Simulation summary

Crystal  System  Functional  Remark  Result
low-density amorphous InGaZnO<sub>4</sub> (4.75 g/cm³)  In atom (bonded to 5 O; 3.28 Å from the defect) at an O vacancy holding two H (charge +2; as one H on metal and a hydroxyl; the missing O was bonded to 2 In and 1 Ga; nearest metals Ga at 1.7 Å, In at 2.0 Å, In at 2.3 Å, In at 3.6 Å and Zn at 4.6 Å)  LAK on r2SCAN geometries  such values missed their lab check, which had only other elements; a learned potential made the glass  QCC C_Q for In-115 -313 MHz
amorphous In-Ga-Zn-O (In:Ga:Zn = 3:1:2)  In atom (bonded to 6 O at 2.06 to 2.33 Å), no defects, quench #1  LAK on r2SCAN geometries  such values missed their lab check, which had only other elements; a learned potential made the glass  QCC C_Q for In-115 191 MHz
amorphous In-Ga-Zn-O (In:Ga:Zn = 1:4:1)  In atom (with a share of the trapped electrons; neighbours O at 2.03, 2.21, 2.52 and 2.55 Å; nearest metal Ga at 2.59 Å; 2.82 Å from the defect) at an O vacancy holding one H (charge -1; as H on metal; the missing O was bonded to 3 Ga; nearest metals Ga at 1.8 Å, Ga at 2.0 Å, Ga at 2.3 Å, In at 2.8 Å and Ga at 2.9 Å)  LAK on r2SCAN geometries  such values missed their lab check, which had only other elements; a learned potential made the glass; metals trap two of the electrons, and in HSE06 such forms are almost never as stable as charge +1; includes a lasting rearrangement of the glass  QCC C_Q for In-115 -525 MHz; EFG tensor asymmetry 0.75
amorphous In-Ga-Zn-O (In:Ga:Zn = 4:1:1)  In atom (bonded to 6 O at 2.06 to 2.54 Å), no defects, quench #1  DFT-r2SCAN  such values missed their lab check, which had only other elements; a learned potential made the glass  QCC C_Q for In-115 -206 MHz; EFG tensor asymmetry 0.22
amorphous In-Ga-Zn-O (In:Ga:Zn = 3:1:1)  In atom (bonded to 5 O at 2.02 to 2.30 Å), no defects, quench #3  DFT-r2SCAN  such values missed their lab check, which had only other elements; a learned potential made the glass; the sign means little, as η is near 1  QCC C_Q for In-115 -348 MHz; EFG tensor asymmetry 0.97
non-crystalline In<sub>2</sub>O<sub>3</sub>  In atom (bonded to 6 O; to 5 O without the defect; 3.59 Å from the defect) at an O vacancy (charge 0; the missing O was bonded to 4 In; nearest metals In at 1.6 Å, In at 1.8 Å, In at 2.2 Å, In at 2.5 Å and In at 3.6 Å)  LAK on r2SCAN geometries  such values missed their lab check, which had only other elements; a learned potential made the glass  QCC C_Q for In-115 123 MHz
amorphous In-Ga-Zn-O (In:Ga:Zn = 2:1:3)  In atom (bonded to 5 O; to 6 O without the defect; 2.51 Å from the defect) at interstitial H (charge -1; as a hydroxyl; nearest metals In at 2.5 Å, Zn at 2.7 Å, In at 2.8 Å, In at 2.8 Å and In at 3.1 Å)  DFT-r2SCAN  such values missed their lab check, which had only other elements; a learned potential made the glass; it may ionize in a larger cell; metals trap two of the electrons, and in HSE06 such forms are almost never as stable as charge +1; includes a lasting rearrangement of the glass  QCC C_Q for In-115 361 MHz; EFG tensor asymmetry 0.17
amorphous ternary oxide containing indium and zinc in a mole ratio of 1 to 1  In atom (bonded to 5 O and 1 H; to 6 O without the defect; 2.20 Å from the defect) at an O vacancy holding one H (charge +1; as H on metal; the missing O was bonded to 3 In and 1 Zn; nearest metals Zn at 2.0 Å, In at 2.2 Å, In at 2.2 Å, In at 2.7 Å and Zn at 3.3 Å)  HSE06 on r2SCAN geometries  such values missed their lab check, which had only other elements; a learned potential made the glass  QCC C_Q for In-115 -188 MHz
amorphous In-Ga-Zn-O (In:Ga:Zn = 3:2:1)  In atom (bonded to 6 O; 3.79 Å from the defect) at an O vacancy (charge +2; the missing O was bonded to 3 In and 1 Ga; nearest metals In at 2.1 Å, In at 2.5 Å, In at 2.5 Å, Ga at 2.8 Å and Ga at 3.7 Å)  HSE06 on r2SCAN geometries  such values missed their lab check, which had only other elements; a learned potential made the glass  QCC C_Q for In-115 248 MHz
amorphous In-Ga-Zn-O (In:Ga:Zn = 5:1:6)  In atom (bonded to 5 O at 2.08 to 2.22 Å), no defects, quench #1  LAK on r2SCAN geometries  such values missed their lab check, which had only other elements; a learned potential made the glass  QCC C_Q for In-115 202 MHz
amorphous In-Ga-Zn oxide (In:Ga:Zn = 5:1:3)  In atom (bonded to 5 O; 2.47 Å from the defect) at an O vacancy holding one H (charge -1; as H on metal; the missing O was bonded to 3 In and 1 Zn; nearest metals In at 1.7 Å, Zn at 2.1 Å, In at 2.5 Å, In at 2.6 Å and In at 3.4 Å)  LAK on r2SCAN geometries  such values missed their lab check, which had only other elements; a learned potential made the glass; it may ionize in a larger cell; metals trap two of the electrons, and in HSE06 such forms are almost never as stable as charge +1  QCC C_Q for In-115 188 MHz
amorphous In-Ga-Zn-O (In:Ga:Zn = 1:1:4)  In atom (bonded to 5 O and 1 H; to 5 O without the defect; 2.21 Å from the defect) at an O vacancy holding one H (charge -1; as H on metal; the missing O was bonded to 1 In, 1 Ga and 1 Zn; nearest metals Ga at 2.0 Å, In at 2.1 Å, Zn at 2.4 Å, In at 3.2 Å and Zn at 3.5 Å)  DFT-r2SCAN  such values missed their lab check, which had only other elements; a learned potential made the glass; it may ionize in a larger cell; metals trap two of the electrons, and in HSE06 such forms are almost never as stable as charge +1  QCC C_Q for In-115 -265 MHz; EFG tensor asymmetry 0.15
amorphous In-Ga-Zn oxide (In:Ga:Zn = 2:2:1)  In atom (bonded to 5 O and 1 H; to 5 O without the defect; 2.03 Å from the defect) at interstitial H (charge -1; as H on metal; nearest metals In at 1.9 Å, In at 2.0 Å, In at 2.8 Å, In at 3.1 Å and In at 3.4 Å)  DFT-r2SCAN  such values missed their lab check, which had only other elements; a learned potential made the glass; usually not the lowest form at this charge  QCC C_Q for In-115 -162 MHz; EFG tensor asymmetry 0.46
amorphous ternary oxide containing indium and gallium in a mole ratio of 2 to 1  In atom (bonded to 6 O; 3.96 Å from the defect) at an O vacancy (charge +2; the missing O was bonded to 1 In and 2 Ga; nearest metals Ga at 2.1 Å, In at 2.4 Å, Ga at 2.6 Å, In at 3.3 Å and In at 3.3 Å)  HSE06 on r2SCAN geometries  such values missed their lab check, which had only other elements; a learned potential made the glass; the sign means little, as η is near 1  QCC C_Q for In-115 113 MHz
amorphous In-Ga-Zn-O (In:Ga:Zn = 2:1:1)  In atom (bonded to 5 O; 3.93 Å from the defect) at an O vacancy (charge 0; the missing O was bonded to 1 In, 1 Ga and 1 Zn; nearest metals Ga at 1.5 Å, In at 1.9 Å, Zn at 2.5 Å, Ga at 3.4 Å and Zn at 3.5 Å)  LAK on r2SCAN geometries  such values missed their lab check, which had only other elements; a learned potential made the glass  QCC C_Q for In-115 -337 MHz
amorphous In-Ga-Zn-O (In:Ga:Zn = 2:1:2)  In atom (bonded to 5 O; 3.00 Å from the defect) at interstitial H (charge -1; as H on metal; nearest metals Zn at 1.8 Å, In at 1.8 Å, Zn at 3.0 Å, Ga at 3.0 Å and In at 3.0 Å)  HSE06 on r2SCAN geometries  such values missed their lab check, which had only other elements; a learned potential made the glass; usually not the lowest form at this charge; includes a lasting rearrangement of the glass  QCC C_Q for In-115 145 MHz
amorphous ternary oxide containing indium and zinc in a mole ratio of 5 to 1  In atom (bonded to 5 O; to 6 O without the defect; 2.75 Å from the defect) at interstitial H (charge +1; as a hydroxyl; nearest metals Zn at 2.2 Å, In at 2.5 Å, In at 2.5 Å, Zn at 2.7 Å and In at 2.8 Å)  HSE06 on r2SCAN geometries  such values missed their lab check, which had only other elements; a learned potential made the glass  QCC C_Q for In-115 268 MHz
amorphous In-Ga-Zn-O (In:Ga:Zn = 1:1:2)  In atom (bonded to 5 O at 2.06 to 2.22 Å), no defects, quench #4  DFT-r2SCAN  such values missed their lab check, which had only other elements; a learned potential made the glass  QCC C_Q for In-115 -266 MHz; EFG tensor asymmetry 0.64
amorphous ternary oxide containing indium and gallium in a mole ratio of 3 to 1  In atom (bonded to 5 O at 2.10 to 2.28 Å), no defects, quench #2  DFT-r2SCAN  such values missed their lab check, which had only other elements; a learned potential made the glass  QCC C_Q for In-115 267 MHz; EFG tensor asymmetry 0.48
amorphous In-Ga-Zn-O (In:Ga:Zn = 1:3:2)  In atom (bonded to 5 O; 3.21 Å from the defect) at interstitial H (charge -1; as H on metal; nearest metals In at 1.8 Å, Ga at 2.7 Å, Ga at 2.7 Å, Zn at 2.8 Å and Zn at 2.9 Å)  LAK on r2SCAN geometries  such values missed their lab check, which had only other elements; a learned potential made the glass; usually not the lowest form at this charge  QCC C_Q for In-115 269 MHz